## low-density a-InGaZnO₄ model with ρ = 5.24 g·cm⁻³, O atom (neighbours Ga at 1.84 Å (which has 4 O), Ga at 1.89 Å (3 O), Zn at 1.99 Å (4 O); 2.87 Å from the defect) at an O vacancy (charge +1; the missing O was bonded to 2 Ga and 1 Zn; nearest metals Ga at 1.7 Å, Ga at 1.8 Å, Zn at 3.3 Å, Ga at 3.9 Å and In at 3.9 Å)
HSE06 on r2SCAN geometries results
remark: a learned potential made the glass; this form is never the stable one in HSE06
N_s↑ − N_s↓ in the atom's PAW sphere: 0.009 electrons
l = 1 projected spin population in the atom's PAW augmentation sphere: 0.039 electrons